lanthanum gallium germanide La<sub>3</sub>GaGe (Pmmn) by r²SCAN → mean Bader basin volume (La) 27.9 Å³, mean Bader basin volume (Ga) 31.0 Å³, mean Bader basin volume (Ge) 32.1 Å³
V4Mn5Ru (P4/mmm) by r²SCAN → mean Bader basin volume (V) 11.7 Å³, mean Bader basin volume (Mn) 13.9 Å³, mean Bader basin volume (Ru) 17.4 Å³
LaCe3Ac4N8 (R-3m) by r²SCAN → mean Bader basin volume (La) 19.7 Å³, mean Bader basin volume (Ce) 18.5 Å³, mean Bader basin volume (Ac) 23.1 Å³, mean Bader basin volume (N) 16.6 Å³
UNi₂K₂Se₄ (P1̄, No. 2) by r²SCAN → mean Bader basin volume (K) 21.4 Å³, mean Bader basin volume (Ni) 14.0 Å³, mean Bader basin volume (U) 20.5 Å³, mean Bader basin volume (Se) 32.5 Å³
rubidium rhodium oxide Rb<sub>2</sub>RhO<sub>4</sub> (C2/m) by r²SCAN → mean Bader basin volume (Rb) 25.8 Å³, mean Bader basin volume (Rh) 14.2 Å³, mean Bader basin volume (O) 18.4 Å³
LaZnBi2 (P4/nmm) by r2SCAN+rVV10 → mean Bader basin volume (La) 23.9 Å³, mean Bader basin volume (Zn) 18.3 Å³, mean Bader basin volume (Bi) 34.3 Å³
cobalt germanide CoGe<sub>4</sub> (I4/mmm) by r²SCAN → mean Bader basin volume (Co) 11.9 Å³, mean Bader basin volume (Ge) 17.7 Å³
intermetallic Zr<sub>2</sub>Ir<sub>3</sub>Sn<sub>2</sub> (R3m) by r²SCAN → mean Bader basin volume (Zr) 13.4 Å³, mean Bader basin volume (Ir) 22.8 Å³, mean Bader basin volume (Sn) 19.0 Å³
potassium silver protactinium selenide KAgPaSe<sub>4</sub> (P2<sub>1</sub>/m) by r2SCAN+rVV10 → mean Bader basin volume (K) 21.6 Å³, mean Bader basin volume (Ag) 21.3 Å³, mean Bader basin volume (Pa) 19.9 Å³, mean Bader basin volume (Se) 30.1 Å³
Sc<sub>6</sub>CO<sub>2</sub>N<sub>3</sub> (C2/m) by r²SCAN → mean Bader basin volume (Sc) 8.9 Å³, mean Bader basin volume (C) 16.0 Å³, mean Bader basin volume (O) 12.8 Å³, mean Bader basin volume (N) 14.1 Å³
intermetallic CaAu<sub>2</sub>In<sub>4</sub> (Cmmm) by r²SCAN → mean Bader basin volume (Ca) 15.7 Å³, mean Bader basin volume (Au) 29.8 Å³, mean Bader basin volume (In) 23.5 Å³
rubidium copper mercury iodide RbCuHg<sub>2</sub>I<sub>6</sub> (P1) by r2SCAN+rVV10 → mean Bader basin volume (Rb) 30.9 Å³, mean Bader basin volume (Cu) 16.6 Å³, mean Bader basin volume (Hg) 28.8 Å³, mean Bader basin volume (I) 50.3 Å³
MnAlO3 (P-1) by r2SCAN+U → mean Bader basin volume (Mn) 7.9 Å³, mean Bader basin volume (Al) 3.2 Å³, mean Bader basin volume (O) 12.0 Å³
PuPoO4 (I41/amd) by r2SCAN+U → mean Bader basin volume (Pu) 15.4 Å³, mean Bader basin volume (Po) 14.8 Å³, mean Bader basin volume (O) 12.4 Å³
intermetallic Pt<sub>3</sub>Zn (I4/mmm) by r²SCAN → mean Bader basin volume (Pt) 16.5 Å³, mean Bader basin volume (Zn) 9.8 Å³
lanthanum scandium indium oxide La<sub>2</sub>ScInO<sub>6</sub> (P2<sub>1</sub>/c) by r²SCAN → mean Bader basin volume (La) 18.2 Å³, mean Bader basin volume (Sc) 8.2 Å³, mean Bader basin volume (In) 11.2 Å³, mean Bader basin volume (O) 13.5 Å³
CeFeSi2 (P-1) by r²SCAN → mean Bader basin volume (Ce) 19.6 Å³, mean Bader basin volume (Fe) 13.6 Å³, mean Bader basin volume (Si) 17.6 Å³
Bi6GeTe10 (R-3m) by r2SCAN+rVV10 → mean Bader basin volume (Ge) 20.6 Å³, mean Bader basin volume (Bi) 27.2 Å³, mean Bader basin volume (Te) 39.3 Å³
intermetallic HfZrMnCo (P4mm) by r²SCAN → mean Bader basin volume (Hf) 15.7 Å³, mean Bader basin volume (Zr) 15.8 Å³, mean Bader basin volume (Mn) 18.9 Å³, mean Bader basin volume (Co) 18.3 Å³
intermetallic Co<sub>3</sub>Sn<sub>4</sub> (R-3m) by r²SCAN → mean Bader basin volume (Co) 14.4 Å³, mean Bader basin volume (Sn) 21.4 Å³
CuAlTeS (Cc) by r²SCAN → mean Bader basin volume (Cu) 15.4 Å³, mean Bader basin volume (Al) 6.7 Å³, mean Bader basin volume (Te) 39.2 Å³, mean Bader basin volume (S) 28.5 Å³
lanthanum aluminum silicide La<sub>2</sub>Al<sub>3</sub>Si<sub>2</sub> (C2/m) by r²SCAN → mean Bader basin volume (La) 22.6 Å³, mean Bader basin volume (Al) 18.6 Å³, mean Bader basin volume (Si) 25.3 Å³
Ca2Cu4Sn3Ge (P-4m2) by r²SCAN → mean Bader basin volume (Ca) 14.7 Å³, mean Bader basin volume (Cu) 17.6 Å³, mean Bader basin volume (Sn) 26.3 Å³, mean Bader basin volume (Ge) 22.5 Å³
intermetallic YCu<sub>3</sub>Ga<sub>2</sub> (Cmmm) by r²SCAN → mean Bader basin volume (Y) 15.5 Å³, mean Bader basin volume (Cu) 14.5 Å³, mean Bader basin volume (Ga) 16.9 Å³
KCeGeSe<sub>4</sub> (P2<sub>1</sub>) by r2SCAN+rVV10 → mean Bader basin volume (K) 22.2 Å³, mean Bader basin volume (Ce) 21.3 Å³, mean Bader basin volume (Ge) 14.7 Å³, mean Bader basin volume (Se) 36.4 Å³
potassium yttrium neptunium sulfide K<sub>2</sub>Y<sub>2</sub>NpS<sub>6</sub> (C2/m) by r2SCAN+rVV10 → mean Bader basin volume (K) 21.8 Å³, mean Bader basin volume (Y) 14.5 Å³, mean Bader basin volume (Np) 19.0 Å³, mean Bader basin volume (S) 34.3 Å³
Sn3(BF4)F5 (P21/c) by r2SCAN+rVV10 → mean Bader basin volume (Sn) 21.6 Å³, mean Bader basin volume (B) 1.0 Å³, mean Bader basin volume (F) 14.4 Å³
CaScCo4 (F-43m) by r²SCAN → mean Bader basin volume (Ca) 11.8 Å³, mean Bader basin volume (Sc) 11.5 Å³, mean Bader basin volume (Co) 16.1 Å³
magnesium nickel rhodium antimonide MgNiRhSb (F-43m) by r²SCAN → mean Bader basin volume (Mg) 5.2 Å³, mean Bader basin volume (Ni) 14.7 Å³, mean Bader basin volume (Rh) 20.4 Å³, mean Bader basin volume (Sb) 20.1 Å³
Zr3Fe2Cu2P4 (P-3m1) by r²SCAN → mean Bader basin volume (Zr) 13.7 Å³, mean Bader basin volume (Fe) 11.8 Å³, mean Bader basin volume (Cu) 12.8 Å³, mean Bader basin volume (P) 18.6 Å³
KRaGdWO<sub>6</sub> (F-43m) by r²SCAN → mean Bader basin volume (K) 17.8 Å³, mean Bader basin volume (Ra) 25.3 Å³, mean Bader basin volume (Gd) 14.2 Å³, mean Bader basin volume (W) 8.6 Å³, mean Bader basin volume (O) 14.1 Å³
intermetallic Ti<sub>4</sub>Ru<sub>3</sub>Pd (Pmmm) by r²SCAN → mean Bader basin volume (Ti) 9.4 Å³, mean Bader basin volume (Ru) 20.1 Å³, mean Bader basin volume (Pd) 19.6 Å³